Calculated properties

Formula	Case	Theory	Remark	Result
SiH3(NMe2) adsorbed on bare AlN(10-10)	coverage 1.08 per nm², intact	r2SCAN+rVV10	not checked against measurements; at best metastable, as a reacted form is lower in r2SCAN+rVV10	adsorption energy E_ads (negative = exothermic) -2.15 eV
gas-phase electron-impact dissociative ionization CrOF₂ + e⁻ → O⁺ + CrF₂ + 2e⁻	-	ωB97M-V//ωB97X-D3(BJ)	not checked against measurements	thermochemical reaction threshold ΔE(0 K) 18.36 eV
CC(O)O* on Ir(211)	-	rev-vdW-DF2	-	net adsorbate charge (Bader partitioning of the electron density) -0.88 e; adsorption-induced work function change at a coverage of one adsorbate per 1.09 nm² 0.48 eV; maximum harmonic vibrational wavenumber of the adsorbate 1738 cm^-1
CsCl-type RuSi(110) slab with Ru/Si termination and a SiH₃ adsorbate layer	supercell area of 0.97 nm²	r2SCAN+rVV10//rev-vdW-DF2	not checked against measurements	mean formation energy per adsorbate at 1.0 per nm², against SiH₄(g) and H₂(g) -1.46 eV; mean formation energy per adsorbate at 2.1 per nm², against SiH₄(g) and H₂(g) -1.45 eV; mean formation energy per adsorbate at 3.1 per nm², against SiH₄(g) and H₂(g) -1.44 eV; mean formation energy per adsorbate at 4.1 per nm², against SiH₄(g) and H₂(g) -1.45 eV; mean formation energy per adsorbate at 5.1 per nm², against SiH₄(g) and H₂(g) -1.27 eV; mean formation energy per adsorbate at 6.2 per nm², against SiH₄(g) and H₂(g) -1.16 eV